DFT results

amorphous Ga-Zn-O with Ga:Zn = 5:1, Ga atom (with a share of the trapped electrons; neighbours O at 1.94, 1.96 and 1.99 Å; nearest metal Zn at 2.49 Å; 2.6 Å from the defect) at interstitial H (charge -1; as a hydroxyl; nearest metals Ga at 2.4 Å, Ga at 2.5 Å, Ga at 2.5 Å, Ga at 2.6 Å and Zn at 2.6 Å); r2SCAN ΔSCF (remark: not checked against measurements; a learned potential made the glass; metals trap two of the electrons; includes a lasting rearrangement of the glass; without the cell's charged background, about 0.2 eV higher per unit of positive charge); ΔBE(Ga 2p) relative to the Ga mean in the defect-free film: -0.27 eV
amorphous 1:3:6 indium-gallium-zinc oxide, Ga atom (with a share of the trapped electrons; neighbours O at 1.84, 1.87 and 1.90 Å; nearest metal In at 2.63 Å; 1.93 Å from the defect) at an O vacancy (charge 0; the missing O was bonded to 1 In, 1 Ga and 2 Zn; nearest metals In at 1.6 Å, Ga at 1.9 Å, Zn at 2.1 Å, Zn at 2.1 Å and Zn at 3.5 Å); HSE06 ΔSCF on r2SCAN geometries (remark: not checked against measurements; a learned potential made the glass); ΔBE(Ga 2p) relative to the Ga mean in the defect-free film: -0.02 eV
amorphous 3:1:2 indium-gallium-zinc oxide, Ga atom (with a share of the trapped electrons; neighbours O at 1.88, 1.90 and 1.93 Å; nearest metal Zn at 2.41 Å; 2.97 Å from the defect) at interstitial H (charge -1; as a hydroxyl; nearest metals Ga at 2.3 Å, In at 2.6 Å, In at 2.8 Å, In at 2.8 Å and Ga at 3.0 Å); r2SCAN ΔSCF (remark: not checked against measurements; a learned potential made the glass; it may ionize in a larger cell; metals trap two of the electrons, and in HSE06 such forms are almost never as stable as charge +1; without the cell's charged background, about 0.2 eV higher per unit of positive charge); ΔBE(Ga 2p) relative to the Ga mean in the defect-free film: -0.76 eV
glassy Ga2O3, Ga atom (neighbours O at 1.85, 1.86, 1.89 and 1.92 Å; nearest metal Ga at 2.80 Å; 3.62 Å from the defect) at interstitial H (charge +1; as a hydroxyl; nearest metals Ga at 2.3 Å, Ga at 2.3 Å, Ga at 2.5 Å, Ga at 2.5 Å and Ga at 3.1 Å); HSE06 ΔSCF on r2SCAN geometries (remark: not checked against measurements; a learned potential made the glass; without the cell's charged background, about 0.2 eV higher per unit of positive charge); ΔBE(Ga 2p) relative to the Ga mean in the defect-free film: 0.15 eV